Q: What does r2SCAN+D3(BJ) give for rhombohedral SrCdAsI (R-3m) (remark: without LO-TO splitting)?
A: The top optical phonon is 184 cm⁻¹.

Task: estimate the PET-OMAD-S (machine-learned potential) result for tetragonal Mg-Ru-Al compound MgRu2Al3 (P4/mmm) (remark: without LO-TO splitting).
Answer: top optical phonon 416 cm⁻¹

Task: estimate the LDA result for Mo4Se3 (R-3m) (remark: without LO-TO splitting).
Answer: top optical phonon 344 cm⁻¹

Task: estimate the SevenNet-0 (machine-learned potential) result for Zr2RhGe (P21/m) (remark: without LO-TO splitting).
Answer: top optical phonon 219 cm⁻¹